Simulation summary

Within r2SCAN+rVV10, Rh_3 adsorbed on Si(100)-(2×1) with every dimer terminated as NH2–Si–Si–H and all NH2 ends on the same side of the row (lowest form found, including any reaction with the surface) (remark: may include a change of the surface itself; an atom lies within the surface; it reacts with the surface, and a lower structure may well be missing) is found to have a shortest Rh-Rh distance in the cluster of 2.93 Å, a d_min(H_surf) of 1.78 Å, a Bader charge transfer from the cluster to the support (positive when the cluster loses electrons) of -2.85 e, a net spin magnetisation of the cluster by Hirshfeld partitioning of 0.3 μB and a cluster/support interaction energy with the isolated cluster kept at its adsorbed geometry (positive for attraction) of 13.47 eV. an adsorbed rhodium cluster of 6 atoms on the clean W-terminated WC(0001) surface (lowest heaped or upright form) was studied in r2SCAN+rVV10, where its shortest Rh-Rh distance in the cluster equals 2.44 Å, its d_min(W_surf) equals 2.50 Å, its Bader charge transfer from the cluster to the support (positive when the cluster loses electrons) equals -2.54 e, its net spin magnetisation of the cluster by Hirshfeld partitioning equals 0.0 μB and its cluster/support interaction energy with the isolated cluster kept at its adsorbed geometry (positive for attraction) equals 20.44 eV.